We ran SCAN on tetragonal Au4 Cs1 La1 O8 (I-4) and found that its mean electron mass is 1.47 electron masses.

We ran SevenNet-0 (machine-learned potential) on orthorhombic Ba1 Ca1 O6 Sn2 (Amm2) and found that its bulk modulus is 130 GPa.

We ran DFT-PBE on rhombohedral Hg1 S1 Te1 Zn1 (R3m) (under an applied pressure of 6 GPa) and found that its lattice constant a is 4.163 Å, its lattice constant c is 20.26 Å, its density is 6.971 g/cm³, its mean distance to the nearest neighbour is 2.416 Å, its shortest distance from Te to its first shell of neighbours is 2.564 Å and its longest distance from Te to its first shell of neighbours is 2.743 Å.

When orthorhombic Al3 Mg1 (Cmmm) is calculated with DFT-PBEsol, the density of states within about 0.2 eV of the Fermi level is 0.376 states/eV per atom, the shear modulus (Hill average) is 34.62 GPa, the Young's modulus (Hill average) is 88.97 GPa, the Poisson's ratio (Hill average) is 0.285, the longitudinal speed of sound in a polycrystal is 6.793 km/s and the transverse speed of sound in a polycrystal is 3.726 km/s.

We ran DFT-PBE on trigonal Ge3 Si2 Sn7 (P3m1) and found that its lattice constant a is 4.403 Å, its lattice constant c is 21.68 Å, its density is 5.043 g/cm³ and its mean distance to the nearest neighbour is 2.630 Å.

When Sb2O5 (P21/c) (-0.8% biaxial strain in the (100) plane) is calculated with DFT-PBEsol (remark: doubtful: this method may have relaxed the cell to another structure than the given one), the mean electron mass is 0.20 electron masses.

When Cd2SeTe (P3m1) (+0.8% biaxial strain in the (0001) plane) is calculated with DFT-PBE, the strain normal to the (0001) plane is -0.628 %.

When a two-dimensional crystal of Ga2 S1 Se3 Tl2 is calculated with DFT-PBE, the calculated band gap is 1.0 eV.

When Ru4GeSi3 (R3) is calculated with MACE-MPA-0 (machine-learned potential), the energy of formation is -0.6 eV per atom.

When trigonal Ba2 Cr1 S6 V1 (P-3m1) is calculated with WC, the net moment is 0.3 μB per atom.

We ran rVV10 on monoclinic N5 Ti3 Zr2 (C2/m) (under an applied pressure of 3 GPa) and found that its density of states within about 0.2 eV of the Fermi level is 0.417 states/eV per atom.

We ran DFT-r2SCAN on cubic C4 Si3 Sn1 (P-43m) (+1.6% [111] uniaxial strain, lateral dimensions fixed) and found that its lowest optical phonon at the zone centre (negative if imaginary) is 226.8 cm⁻¹, its mean electronic relative permittivity is 7.396 and its long-wavelength refractive index (mean over directions) is 2.720.